DFT results

| compound | space group | system | method | remark | result |
|---|---|---|---|---|---|
| IrRh2Pt | P4/mmm | (110) surface, 3.8 Å film | HSE06 | doubtful: it includes the strain energy of another functional's geometry | surface formation energy 2.64 J/m^2 |
| In3SeF7 | - | Br substituting for F (site 1 of 3) in a sheet, 1 in 21 | r²SCAN+rVV10 | doubtful: it includes the strain energy of another functional's geometry | substitutional energy 1.66 eV |
| Fe8Zn | I4/mmm | (110) face, 11.9 Å thin film | r²SCAN | - | magnetization M 2.42 Bohr magnetons per atom |
| Zr3CoNi2Al3 | - | (10-10) film, about 12 Å thick (on the ordered crystal's own axes), with Pt for the outermost Ni | PBEsol | - | electron work function 3.93 eV |
| In5GaAl3As9 | P1 | middle pair | PET-OMAD-S (machine-learned potential) | - | defect–defect interaction energy (negative if attractive) 0.077 eV |
| Rh7Co | Fm-3m | neutral Co-on-Rh antisite (next to 2 Co and 10 Rh), 32-atom cell | r²SCAN | not the ground state | DOS within ~0.4 eV of E_F 1.150 states/eV per atom; spin polarisation near the Fermi level -9.04 %; largest single-site spin moment (m_max) 2.338 μB |
| FeNiTe | P-3m1 | - | rVV10 | doubtful: differences from other cells or methods may come from unequal k-meshes, smearings or other settings | largest single-site spin moment (m_max) 2.483 μB; MAE per atom (> 0 for easy axis) 0.024 meV atom⁻¹; magnetocrystalline anisotropy energy density (positive for an easy axis) 0.213 MJ/m³ |
| SrAgCu | - | film, in (11-20) orientation,, thickness of about 11 Å, with substitution of the outermost Ag by Cd | HISS | - | electron work function 3.40 eV |